Calculated properties

formula & space group & case & functional & remark & smallest-magnitude principal value of the ⁸⁹Y hyperfine tensor [MHz] & ⁸⁹Y principal hyperfine coupling constant (intermediate in magnitude) [MHz] & largest-magnitude principal value of the ⁸⁹Y hyperfine tensor [MHz] \\
\hline
cubic Y2O3 & Ia-3 & Hf on Y's site next to a vacancy of O, charge 0, spin 1/2, on the Y site with 6 O at a mean 2.28 Å, about C1 symmetry, nucleus: Y with 5 O at 2.27 to 2.34 Å, 3.92 Å from the atom with the most spin & HSE & hardly checked against measurements for such a metal; the orbital term is left out, and may be large; the isotropic part lacks core polarization & -60.0 & -61.3 & -69.8 \\